Calculated properties

An O atom (bonded to 3 In; 3.17 Å from the defect) at an O vacancy holding one H (charge +1; as H on metal; the missing O was bonded to 2 In and 1 Ga; nearest metals Ga at 1.8 Å, In at 2.2 Å, In at 3.0 Å, Ga at 3.7 Å and Ga at 3.7 Å) in amorphous InGaZnO4 was studied in HSE06 on r²SCAN geometries (remark: such values missed their lab check; a learned potential made the glass; the sign means little, as η is near 1), where its quadrupole coupling C_Q of ¹⁷O equals 4.37 MHz.

Within LAK on r²SCAN geometries, an O atom (bonded to 1 In and 2 Ga; 3.89 Å from the defect) at interstitial H (charge +1; as a hydroxyl; nearest metals Ga at 2.4 Å, In at 2.5 Å, Ga at 2.7 Å, Ga at 2.8 Å and In at 3.2 Å) in In-Ga-Zn oxide (amorphous, 2:2:1 metal atomic ratio) (remark: such values missed their lab check; a learned potential made the glass) is found to have a quadrupole coupling C_Q of ¹⁷O of 4.13 MHz.

An O atom (bonded to 2 In and 1 Zn; 3.61 Å from the defect) at interstitial H (charge -1; as H on metal; nearest metals In at 1.8 Å, Ga at 2.2 Å, Ga at 2.7 Å, Zn at 3.1 Å and In at 3.1 Å) in In-Ga-Zn oxide (amorphous, 1:2:1 metal atomic ratio) was studied in r2SCAN (remark: such values missed their lab check; a learned potential made the glass; usually not the lowest form at this charge), where its quadrupole coupling C_Q of ¹⁷O equals 5.64 MHz and its field-gradient asymmetry η equals 0.35.

Within HSE06 on r²SCAN geometries, an O atom (bonded to 2 In and 2 Ga; 2.81 Å from the defect) at an O vacancy (charge +2; the missing O was bonded to 2 In and 2 Ga; nearest metals Ga at 2.3 Å, In at 2.3 Å, Ga at 2.6 Å, In at 2.6 Å and In at 3.4 Å) in amorphous In-Ga-Zn oxide (In:Ga:Zn = 4:2:3) (remark: such values missed their lab check; a learned potential made the glass) is found to have a quadrupole coupling C_Q of ¹⁷O of 3.02 MHz.

An O atom (bonded to 1 Ga and 2 Zn; 3.88 Å from the defect) at an O vacancy holding one H (charge +1; as H on metal; the missing O was bonded to 2 In and 2 Zn; nearest metals Zn at 1.9 Å, In at 2.1 Å, In at 2.5 Å, Zn at 3.0 Å and Ga at 3.4 Å) in amorphous In-Ga-Zn oxide (In:Ga:Zn = 1:1:2) was studied in HSE06 on r²SCAN geometries (remark: such values missed their lab check; a learned potential made the glass), where its quadrupole coupling C_Q of ¹⁷O equals 4.86 MHz.

An O atom (bonded to 4 In at 2.16 to 2.27 Å) in In-Ga-Zn oxide (amorphous, 10:1:1 metal atomic ratio) (no defects, quench #3) was studied in LAK on r²SCAN geometries (remark: such values missed their lab check; a learned potential made the glass), where its quadrupole coupling C_Q of ¹⁷O equals -2.05 MHz.

Within HSE06 on r²SCAN geometries, an O atom (bonded to 4 In; 3.88 Å from the defect) at an O vacancy holding two H (charge +2; as one H on metal and a hydroxyl; the missing O was bonded to 2 In and 2 Zn; nearest metals In at 2.0 Å, Zn at 2.1 Å, In at 2.7 Å, Zn at 3.3 Å and Zn at 3.4 Å) in non-crystalline In-Zn oxide of metal composition In:Zn = 2:1 (remark: such values missed their lab check; a learned potential made the glass; the sign means little, as η is near 1) is found to have a quadrupole coupling C_Q of ¹⁷O of -2.24 MHz.

Within LAK on r²SCAN geometries, an O atom (bonded to 2 In, 1 Ga and 1 Zn; 2.79 Å from the defect) at interstitial H (charge -1; as a hydroxyl; nearest metals Zn at 2.3 Å, Ga at 2.4 Å, Zn at 2.7 Å, In at 2.8 Å and Ga at 2.8 Å) in In-Ga-Zn oxide (amorphous, 3:1:2 metal atomic ratio) (remark: such values missed their lab check; a learned potential made the glass; it may ionize in a larger cell; metals trap two of the electrons, and in HSE06 such forms are almost never as stable as charge +1; includes a lasting rearrangement of the glass) is found to have a quadrupole coupling C_Q of ¹⁷O of 3.22 MHz.